DFT-PBEsol gives a single Rh adatom on Rh(111) with Cu in a quarter of its top layer (remark: the same calculation in r2SCAN+rVV10 missed its lab check on metal adatoms; the added element's arrangement is assumed) an adsorption energy relative to the free atom (negative = bound) of -5.068 eV. DFT-PBEsol predicts that a single adatom of Cu on the Ir(111) substrate capped with one pseudomorphic Rh layer (remark: the same calculation in r2SCAN+rVV10 missed its lab check on metal adatoms; the added element's arrangement is assumed) has an adsorption energy relative to the free atom (negative = bound) of -3.443 eV. RPBE predicts that a single Ti adatom on one layer of pseudomorphic Ti on Ta(110) (remark: the same calculation in r2SCAN+rVV10 missed its lab check on metal adatoms; functionals disagree on its spin; the added element's arrangement is assumed) has an adsorption energy relative to the free atom (negative = bound) of -3.624 eV. rev-vdW-DF2 predicts that a single ruthenium atom supported on bare α-Al2O3(0001) (remark: the same calculation in r2SCAN+rVV10 missed its lab check on metal adatoms; functionals disagree on its spin) has an adsorption energy relative to the free atom (negative = bound) of -2.040 eV.